sulphotsumoite (Bi₃Te₂S), Si substitutional on Bi (Si_{Bi}) (next to 3 Bi), substitution level 1/18
functional: LDA
remark: doubtful
net spin magnetic moment per cell: 0.000 μ_B
largest single-site spin moment (m_max): 0.000 μ_B

Bi₂GdO₄Cl in P4/mmm
functional: r²SCAN
largest single-site spin moment (m_max): 6.883 μ_B